| crystal | space group | experiment | method | result |
|---|---|---|---|---|
| OsRuMn | Amm2, no. 38 | - | r²SCAN | mass per unit volume 14.15 g/cc; signed distance to the hull of all other phases (positive above) 88 meV atom⁻¹; cohesive energy per atom 5.87 eV per atom; Fermi-level density of states 0.72 per eV per atom |
| GaTeI | P2_1/c, no. 14 | GaTeI (phase not stated): density 4.75 g/cm³ | GGA-PBE | mass per unit volume 4.43 g/cc; signed distance to the hull of all other phases (positive above) -28 meV atom⁻¹; cohesive energy per atom 2.55 eV per atom |